Computed values

PET-MAD-S 1.6 (machine-learned potential) predicts that HfZrSe4 (Cmmm) has an energy relative to the R-3m phase of -210.3 meV per atom.